Computed values

p(2×2) buckled-dimer reconstruction of clean Ge(100), etch step CH2F2(g) → CH2F (on 1 Ge) + F (on 1 Ge) (CH2F2 breaking its C-F bond), 1.28 nm² cell by r²SCAN+rVV10 => Δμz per cell (TS − initial surface, z pointing out of the surface) 0.05 e Å, Hirshfeld atomic charge q(Ge) of the reacting atom at the TS 0.12 e, Hirshfeld atomic charge q(C) of the reacting atom at the TS 0.15 e, Hirshfeld atomic charge q(F) of the reacting atom at the TS -0.17 e, change in surface-normal dipole per cell with products adsorbed vs. the pre-reaction surface (outward positive) -0.20 e Å
polar orthorhombic (Pca21) Hf0.5Zr0.5O2 with Ta on 3.12% of the cation sites and N on 1.56% of the anion sites, stress-free, one quasi-random Zr16Hf15TaO63N cell, lowest unconstrained path found for polarization reversal in 32 formula units by DFT (PBEsol) (remark: not checked against measurements) => polarisation switching barrier 54.7 meV per formula unit
oxygen vacancy near the a-SiO₂/a-InGaZnO₄ interface, 1.2 Å into the amorphous InGaZnO4 from interface 2, at a site bonded to 3 In by TASK (remark: one site in one model; shallow levels aren't counted; includes a wider rearrangement of the stack; a lower structure may be missing) => thermodynamically stable charge state with EF at the valence band maximum of amorphous InGaZnO₄ 2 e, stable charge state at the CBM of amorphous InGaZnO₄ -2 e
cubic diamond (carbon), Ge_C, neutral, 1e20 defects/cm³ by PBEsol (partly with r²SCAN force constants) + T-matrix and Boltzmann transport (remark: the same calculation in r2SCAN missed its lab check) => kL (T = 200 K) 937 W/mK, kL (T = 400 K) 514 W/mK, kL (T = 600 K) 440 W/mK
corundum-type gallia, Mg_Ga, charge -1, no free-carrier scattering, 1e20 defects/cm³, averaged over directions by PBEsol (partly with r²SCAN force constants) + T-matrix and Boltzmann transport (remark: the same calculation in r2SCAN missed its lab check on dopants that give free carriers; the defect's scattering is probably a little low) => κ_lat at 300 K with boundary scattering (L = 20 nm) 5.51 W/mK, κ_lat at 300 K with boundary scattering (L = 100 nm) 8.49 W/mK, κ_lat at 300 K with boundary scattering (L = 1000 nm) 12.5 W/mK
AlN(101̄0) with one OH adsorbed at each top-layer Al site and one H at each top-layer N site, O atom (in ClMoO2; bonded to Mo; one of 2 alike) of the adsorbed product of the step O-H* + MoO2Cl2 → O-MoO2Cl* + HCl, coverage 1.08 per nm² by PBEsol ΔSCF on r²SCAN+rVV10 geometries (remark: its lab check passed, but had no case like this; the surface is metastable, as it has a lower form; the product may have lower forms) => O 1s core ionization energy (relative to the vacuum level of the surface with no adsorbate, calibrated using one experimental peak) 535.72 eV
180° domain wall on the (112̄0) plane in wurtzite SiC, the armchair inversion boundary, at -4% biaxial strain across the polar axis by r²SCAN+rVV10 => d_mean(Si) inside a domain 1.840 angstrom, mean bond length dav of Si in the domain-wall layer 1.827 angstrom, average bond distance around Si in the transition state of domain-wall migration 1.821 angstrom
gas-phase dissociative ionization e⁻ + Ta(O)Me3 → Ta(O)Me2⁺ + CH3 + 2 e⁻ by r²SCAN-D4//ωB97X-D3(BJ) (remark: not checked against measurements) => 0 K thermochemical limit for the reaction 10.59 eV
oxidation of the Ge–H bond in the Ge cluster model GeH(GeH₃)₂-H by Cl₂ in aqueous solution, 3 further explicit waters, etchant at 1 mol/L by r²SCAN-D4/SMD//B3LYP-D4 (remark: this method missed its lab check) => free energy of the pre-reaction complex with respect to the isolated reactants at 25 °C 28.1 kJ mol⁻¹, relative Gibbs energy of the post-reaction complex (25 °C, separated reactants as zero) -270.4 kJ mol⁻¹
product complex of the gas-phase reaction MoOCl4 + Si(OCH3)(OSiH3)3 → MoO(OSi(OSiH3)3)Cl3 + CH3Cl, singlet; second reactant: a molecular model of a methoxy group; surface modeled: silica by ωB97X-D3(BJ) => scissile Mo–Cl bond distance 2.98 angstrom, Mo-Cl MBO (bond broken on reaction) 0.29, scissile C–O bond distance 3.26 angstrom, C-O MBO (bond broken on reaction) 0.00, Mo–O distance (bond formed in the reaction) 1.83 angstrom, MBO of the Mo–O bond that forms in the reaction 0.97
dissociation of adsorbed CH₂C(O)CHCHCHCH into adsorbed CHCHCHCHC(CH)O and H on Ir(211) by r²SCAN+rVV10//rev-vdW-DF2 (remark: the same calculation in rev-vdW-DF2 missed its lab check) => transition-state energy relative to the adsorbed reactant 0.56 eV
amorphous In-Ga-Zn oxide (In:Ga:Zn = 2:1:2), Zn atom (bonded to 4 O and 1 H; to 4 O without the defect; 1.69 Å from the defect) at an O vacancy holding two H (charge 0; as two H on metals; the missing O was bonded to 2 In, 1 Ga and 1 Zn; nearest metals Zn at 1.9 Å, In at 2.2 Å, Ga at 2.3 Å, In at 2.6 Å and Zn at 3.1 Å) by LAK on r²SCAN geometries (remark: such values missed their lab check; a learned potential made the glass; includes a lasting rearrangement of the glass) => ⁶⁷Zn NMR quadrupolar coupling parameter C_Q 10.0 MHz
α-cristobalite SiO2(101) with 4.9 single silanols per nm², etch step (*O)2TiF2 + H2O(g) → (*O)TiF2(OH) + *OH (H2O breaking the Ti-O back bond; once the site has reacted with 1 HF; Ti in place of the reacting Si atom; the site also has a dative bond to *OH), 1.63 nm² cell by RPBE//r²SCAN+rVV10 (remark: r2SCAN+rVV10 missed its lab check on barriers) => reaction barrier measured from the adsorbed initial state 0.92 eV, relative TS energy (separated reactants = 0) 0.82 eV, Ea,rev 0.41 eV
exchange reaction TaF₅(g) + Si₂H₆(g) → TaHF₄(g) + SiH₃SiH₂F(g) by PW6B95-D3(BJ)//ωB97X-D3(BJ) (remark: not checked against measurements) => enthalpy of the singlet transition state relative to the separated reactants at 298 K 62.0 kJ mol⁻¹
otherwise H-covered Si(001)-2×1, band of the symmetric Si-H stretch of SiH3 bonded to Ge (2 modes per cell) at the reacting site after the step Si2H6(g) → SiH3* + SiH3* (at neighbouring atoms of two dimers in one row (bare Ge and bare Ge)), 2.4 nm² cell by rev-vdW-DF2 (remark: the product may have lower forms) => mean internuclear distance r of the bonds taking part in the stretch 1.496 angstrom
bare m-HfO₂(1̄11) surface, ordered monolayer of the phosphonic acid C2H7O3P (R-PO(OH)2 → RPO3H* + H*, R = ethyl, H* on a surface anion), 4.58 molecules per nm², 2 per cell by BEEF-vdW on rev-vdW-DF2 geometries (remark: not checked against measurements; a proton has passed between the heads, so the equation gives their average form) => monolayer formation energy per molecule from the uncoated substrate and the vapor (negative values favorable) -2.24 eV
amorphous In-Ga-Zn-O (In:Ga:Zn = 1:3:6), In atom (neighbours O at 2.17, 2.17, 2.19, 2.21, 2.21 and 2.25 Å; nearest metal Zn at 2.96 Å; 7.25 Å from the defect) at an O vacancy (charge +1; the missing O was bonded to 2 Ga and 1 Zn; nearest metals Ga at 1.8 Å, Zn at 2.2 Å, Ga at 2.3 Å, Zn at 3.1 Å and Ga at 3.1 Å) by r2SCAN meta-GGA (remark: not checked against measurements; a learned potential made the glass; it may ionize in a larger cell; this method's Ga and In couplings were 30 to 70% too small in two measured radicals; the isotropic part lacks core polarization; this form is never the stable one in HSE06) => ¹¹⁵In hyperfine tensor average (Axx + Ayy + Azz)/3 39.4 MHz, ¹¹⁵In hyperfine coupling tensor principal component (smallest in magnitude) 39.4 MHz, ¹¹⁵In A-tensor principal value (middle by absolute value) 39.5 MHz, largest-magnitude principal value of the ¹¹⁵In hyperfine tensor 39.5 MHz
Hf₀.₅Zr₀.₅O₂, polar orthorhombic phase (Pca21), (001) film at +3% biaxial strain, one quasi-random Hf16Zr16O64 cell, uniform polarization reversal with the polar and spacer layers swapping roles by DFT (PBEsol) (remark: not checked against measurements) => polarisation switching barrier 6.7 meV per formula unit, ferroelectric polarization Ps along c, half of the total reversal 2P_s 41.8 μC/cm2
single Au adatom on clean α-Al₂O₃(0001), unreacted with the surface by HSE06+D3(BJ)//r²SCAN+rVV10 (remark: the same calculation in r2SCAN+rVV10 missed its lab check) => E_bind vs. free atom (> 0 if bound) 0.96 eV
O₂ on acac-precovered Ru(0001) (1.9 acac/nm²), 1.59 nm² cell, acac: acetylacetonate by rev-vdW-DF2 (remark: this method missed its lab check on clean surfaces; an adsorbed state may be short-lived) => adsorption energy E_ads (negative = bound) -2.49 eV
otherwise H-covered Si(001)-2×1 with rebonded SB steps, reaction GeH4(g) → GeH3* + H* (dissociative adsorption) at two neighbouring rebonded atoms at a step's foot (bare Ge and bare Ge), 4.73 nm² cell by rev-vdW-DF2//r²SCAN+rVV10 (remark: not checked against measurements) => E_ads before reaction (negative = bound) -0.45 eV, energy of the product relative to the separated reactants -1.97 eV
pseudomorphic V on Ni(100) by r²SCAN+rVV10 (remark: this method missed its lab check on wetting) => formation energy per atom of monolayer 1 relative to the unstrained bulk metal (negative = wetting) 0.11 eV, differential formation energy per atom of monolayer 2 (reference: unstrained bulk metal) -0.22 eV, areal energy cost of depositing the first monolayer from the bulk metal (negative if favorable) 0.30 J m-2, average energy per atom to desorb the whole first monolayer as free atoms 4.80 eV
gold cluster (n = 5) on a bare TiC(100) substrate, lowest form found, unreacted with the surface by DFT (PBEsol) (remark: the same calculation in r2SCAN+rVV10 missed its lab check) => −E_form per atom of the adsorbed cluster, relative to isolated adatoms (positive = stable) 0.73 eV, dissociation energy for loss of one atom as an isolated adatom 0.99 eV, E/atom above the bulk metal 0.56 eV, binding energy per atom relative to free atoms (positive = bound) 3.17 eV, fragmentation energy into adsorbed clusters of 3 and 2 atoms 1.03 eV
InPtSc (P6̄2m), r2SCAN structure by r²SCAN + spin-orbit coupling => product of bulk resistivity and electron mean free path for current along a, with constant mean free path 23.6 ×10⁻¹⁶ Ω m², resistivity–mean free path product for transport along c, constant-λ approximation 11.9 ×10⁻¹⁶ Ω m², resistivity × mean free path (constant MFP, based on direction-averaged conductivity) 17.8 ×10⁻¹⁶ Ω m²